First-principles data

| crystal | symmetry | system | theory | remark | result |
|---|---|---|---|---|---|
| SnC₃O₈ | #12 | - | DFT (PBE) | without LO-TO splitting | maximum zone-center phonon frequency (no LO-TO splitting) 1030 cm^-1 |
| Al₂LaCsGe₂ | #25 | - | DFT (PBEsol) | - | average DOS within approximately ±0.2 eV of the Fermi level 0.603 states/eV per atom |
| SnZr₃S₈ | - | ultrathin sheet | DFT (PBEsol) | - | mean nearest-neighbour distance 2.555 Å; separation of the outermost nuclei along the surface normal 2.932 Å; cell parameter a 7.282 Å; mean distance between the zirconium site and the 6 closest atoms 2.555 Å |
| SnPbPSb | #160 | - | PBE+D3(BJ) | - | enthalpy of formation 0.15 eV per atom |